MnZrO₃ (space group R-3), at the lattice parameters of MnTiO₃; r2SCAN+rVV10; maximum site-projected spin moment: 4.407 μ_B